Calculated properties

With optB88-vdW//rev-vdW-DF2, we obtain for CHNC(CH3)NC(ads) → CNC(CH3)NC(ads) + H(ads) on the Ru(10-15) surface (remark: the same calculation in rev-vdW-DF2 missed its lab check) a reaction barrier measured from the adsorbed reactant of 0.47 eV.
With optB88-vdW//rev-vdW-DF2, we obtain for CH3NC(ads) → CH2NC(ads) + H(ads) on the Mo(110) surface (remark: the same calculation in rev-vdW-DF2 missed its lab check) a reaction barrier measured from the adsorbed reactant of 1.02 eV.